| crystal | space group | theory | result |
|---|---|---|---|
| Zr3NiSi3 | C2/m | r²SCAN | volume-normalized absorption cross section of a small nanosphere in water (400–700 nm) 13 μm²/μm³; volume-normalized absorption cross section of a small nanosphere in water (700–1350 nm) 5.1 μm²/μm³ |
| TiV8Mo3 | P3m1, No. 156 | r²SCAN | bulk resistivity times mean free path along the axis where the product is largest 32.2 ×10⁻¹⁶ Ω m² |
| C12H16B2CaO6 | P-1 | r2SCAN+rVV10 | splitting of the top two valence bands 0.01 eV |
| Ba2Au2Bi | Immm | r2SCAN+rVV10 | average QTAIM charge of Ba 1.27 e; average QTAIM charge of Au -0.90 e; average QTAIM charge of Bi -0.74 e |
| Ba4PdGa3 | Pmm2, No. 25 | r²SCAN | density 5.28 g/cc |
| Y4RhCu3 | Pmm2, No. 25 | r²SCAN | interband part of Im ε(ω) at a photon energy of 3 eV 9.0; interband part of Im ε(ω) at a photon energy of 5 eV 5.2 |
| LaBi2RuO8 | Cmmm, No. 65 | r²SCAN | orbital-resolved DOS at E_F for La 5d (eV⁻¹ per La atom) 0.040; orbital-resolved DOS at E_F for La 4f (eV⁻¹ per La atom) 0.016; orbital-resolved DOS at E_F for Bi 6s (eV⁻¹ per Bi atom) 0.075; orbital-resolved DOS at E_F for Bi 6p (eV⁻¹ per Bi atom) 0.062; orbital-resolved DOS at E_F for Ru 4d (eV⁻¹ per Ru atom) 1.13; orbital-resolved DOS at E_F for O 2p (eV⁻¹ per O atom) 0.20 |
| Cs2MgZn2S4 | C2/m, No. 12 | r2SCAN+rVV10 | ΔE_hull 30 meV/atom; cohesive energy 3.43 eV atom⁻¹; density 4.13 g/cc |